Simulation summary

baddeleyite-type HfO2, Li-La pair (Li_i–La_Hf) by HSE06 (remark: some electrons of La_Hf–Li_i(-2) may be the host's own) → total magnetization for charge state q = -2 0 μ_B
alpha-quartz SiO2, Hf-As pair (HfSi–AsSi) by HSE06 → total magnetization for charge state q = +1 0 μ_B